Formula  Case  Theory  Remark  ¹¹⁵In NMR quadrupolar coupling parameter C_Q [MHz]  Electric-field-gradient (EFG) asymmetry η
amorphous InGaZnO4 (cooled at 270 K/ps)  In atom (bonded to 6 O at 2.12 to 2.32 Å), defect-free, quenched sample 8  r²SCAN  such values missed their lab check, which had only other elements; a learned potential made the glass; the sign means little, as η is near 1  -87  0.95
a-In–Ga–Zn–O with cation ratio In:Ga:Zn = 10:1:1  In atom (bonded to 6 O; 3.93 Å from the defect) at an O vacancy holding one H (charge +1; as H on metal; the missing O was bonded to 3 In and 1 Zn; nearest metals In at 2.1 Å, In at 2.2 Å, Zn at 2.4 Å, In at 2.8 Å and In at 3.4 Å)  r²SCAN  such values missed their lab check, which had only other elements; a learned potential made the glass  -300  0.39